| Crystal | Case | Theory | Remark | (+1/-1) charge transition level above the VBM of amorphous ZrO2 [eV] |
|---|---|---|---|---|
| H_i near the a-ZrO2/a-Al2O3 interface | 0.6 Å from interface 1 in a-Al2O3, bonded to 1 O for q = +1 and to 1 Al + 1 Zr for q = -1 | HISS | one site in one model; the same calculation in HSE06 missed its lab check | 4.38 |